Simulation summary

O-vacancy defect near the interface of an amorphous Al2O3 film on amorphous In3GaZn2O8, within a-In3GaZn2O8, 4.2 Å beyond interface 2, first shell of 3 In
functional: HSE
remark: one site in one model; this method missed its lab check
one third of the trace of the 115In hyperfine tensor A, atom with the most spin, charge state +1: 3155.4 MHz

monoclinic P21/c HfO2 with 18.8% cation-site Y doping and 4.69% of O sites vacant for charge compensation, no applied stress, one SQS realization with cell contents Hf26Y6O61
functional: r²SCAN+rVV10
remark: not checked against measurements
direction-averaged optical permittivity: 4.38

antipolar Pbca phase of Hf0.5Zr0.5O2 with 6.25% cation-site Gd and 3.12% anion-site F substitution, no applied stress, one SQS realization with cell contents Hf15Zr15Gd2O62F2
functional: r²SCAN+rVV10
effective coordination number of Gd: 7.0
average bond length l_av of Gd: 2.281 Å
effective coordination number of Hf: 6.8
average bond length l_av of Hf: 2.136 Å
effective coordination number of Zr: 6.8
average bond length l_av of Zr: 2.151 Å

isolated neutral Ne–Ca atom pair, energies in the center-of-mass system, classical scattering by the repulsive branch of the lowest state identified
functional: scalar-relativistic LDA
remark: not checked against measurements
transport cross section at 100 eV: 2.57 Å²
transport cross section at 300 eV: 1.37 Å²
transport cross section at 1000 eV: 0.648 Å²
transport cross section at 3000 eV: 0.263 Å²

dissociation of aqueous [Ru(C5H7O2)(H2O)4]²⁺ into [Ru(C5H7O2)(OH)(H2O)3]⁺ and H⁺, ligand, in any protonation state: acetylacetonate
functional: ωB97M-V/C-PCM//B3LYP-D4 with no outer waters and a literature proton hydration energy
remark: the same calculation in ωB97M-V/SMD missed its lab check
dissociation constant (pKa, 25 °C): -3.7

OH-terminated amorphous SiO2 (4.1 OH nm⁻²), reaction O-H* + Si(OH)(OtBu)3 → O-Si(OtBu)3* + H2O (Si(OH)(OtBu)3 = tris(tert-butoxy)(hydroxy)silane), 1.45 nm² supercell, gas pressure 10 Pa
functional: transition-state theory on HSE06-D3(BJ)//r²SCAN+rVV10
remark: r2SCAN+rVV10 missed its lab check on sticking probabilities; one patch of a glass that a learned potential made; the slab has a lower form; with estimated vibrations
log10 of the forward rate constant from the adsorbed state (s⁻¹) at 250 °C: -3.9

gaseous BO2, name: boron dioxide
functional: ωB97M-V//ωB97X-D3(BJ)
ΔE for cation relaxation from the neutral equilibrium structure: -0.06 eV
E(anion, optimized) − E(anion, neutral geometry): 0.00 eV

gaseous SnMe2(NH2), name: amidodimethyltin
functional: binary-encounter-Bethe (BEB) theory on Hartree-Fock orbitals with an ωB97M-V threshold
remark: not checked against measurements
total ionization cross section at an incident electron energy of 8 eV: 0.177 Å²
total ionization cross section at an incident electron energy of 10 eV: 0.568 Å²
total ionization cross section at an incident electron energy of 12 eV: 1.23 Å²
total ionization cross section at an incident electron energy of 15 eV: 2.52 Å²
total ionization cross section at an incident electron energy of 20 eV: 5.49 Å²
total ionization cross section at an incident electron energy of 30 eV: 9.43 Å²

a single C adatom on bare TaC(100)
functional: transition-state theory on rev-vdW-DF2 with r²SCAN+rVV10's prefactor
remark: the same calculation in r2SCAN+rVV10 missed its lab check on barriers
Γ_hop per path in the easiest direction at 25 °C: 0.24 s⁻¹
Γ_hop per path in the easiest direction at 100 °C: 120 s⁻¹
Γ_hop per path in the easiest direction at 250 °C: 150000 s⁻¹
Γ_hop per path in the easiest direction at 400 °C: 8e+06 s⁻¹

aqueous-phase reaction between NH2OH and Si(OH)(SiH3)3 forming Si(OH)(ONH2)(SiH3)2 and SiH4, 1 M undissociated species in pure water, implicit solvent only
functional: ωB97M-V/SMD//B3LYP-D4
remark: checked against only a few measurements
ΔG_rxn at 25 °C: -92.2 kJ/mol
Δ_rE (electronic): -88.9 kJ/mol

the reactant complex of the gas-phase reaction SiCl3(CH2CH2CH3) + Si(NH2)3 → SiCl2(CH2CH2CH3) + SiCl(NH2)3, doublet; second reactant: a molecular model of a K centre, which is a threefold Si with an unpaired electron; surface modeled: silicon nitride
functional: r²SCAN-D4//ωB97X-D3(BJ)
remark: not checked against measurements
relative enthalpy ΔH at 298 K (isolated reactants taken as zero): -19.4 kJ/mol

vanadium adatom on the silicon-terminated (10-11) face of C40-phase VSi2, lowest-energy surface reconstruction found within the (1×1) cell
functional: GGA-PBEsol
remark: the same calculation in r2SCAN missed its lab check on pure metals' adatoms; its lowest form is V on Si's site plus Si adatom; a lower path may exist; uses lower magnetic states in which it wasn't relaxed; this form of the face wouldn't be stable in equilibrium
migration barrier along [010]: 1.37 eV
effective diffusion barrier along [010], formation energy plus migration barrier, stoichiometric crystal at 300 °C: 2.48 eV
E_m along [010] (from the lowest metastable state on the path): 1.29 eV
E_m⊥, migration barrier perpendicular to the [010] direction: 1.41 eV
activation energy Q for diffusion transverse to [010], formation plus migration, at exact stoichiometry and 300 °C: 2.52 eV
E_m across [010] (from the lowest metastable state on the path): 1.41 eV

the reaction C2* → 2 C* on Al-terminated RuAl(100)
functional: harmonic transition-state theory on rev-vdW-DF2
remark: this method missed its lab check on barriers
log10 k_f(200 °C) in s⁻¹: -11.9
log10 k_f(300 °C) in s⁻¹: -7.6
log10 k_f(400 °C) in s⁻¹: -4.6
log10(k_rev/s⁻¹) at 300 °C, per site at unit coverages: 2.6

monoclinic P21/c Hf0.5Zr0.5O2 with 3.12% cation-site Be doping and 1.56% of O sites vacant for charge compensation, polar-phase (111) in-plane lattice, ε_∥ = 0%, this phase in its lowest-energy epitaxial orientation, single quasirandom Zr16Hf15BeO63 supercell
functional: r²SCAN+rVV10
remark: the monoclinic phase is strongly distorted
effective coordination number of O: 3.1
average bond length l_av of O: 2.098 Å

amorphous Ga-Zn oxide (Ga:Zn = 1:5), Zn atom (bonded to 4 O; 2.80 Å from the defect) at an O vacancy holding two H (charge +2; as one H on metal and a hydroxyl; the missing O was bonded to 2 Ga and 1 Zn; nearest metals Ga at 1.4 Å, Zn at 1.9 Å, Ga at 2.3 Å, Zn at 3.6 Å and Zn at 3.6 Å)
functional: LAK on r²SCAN geometries
remark: such values missed their lab check; a learned potential made the glass; includes a lasting rearrangement of the glass
⁶⁷Zn quadrupolar coupling constant C_Q: -16.7 MHz

one Ta atom on a free-standing pristine HfSe2 monolayer with the octahedral 1T structure, as adsorbed
functional: r²SCAN+rVV10
remark: this method missed its lab check
perpendicular distance from the mid-plane of the sheet: 2.27 Å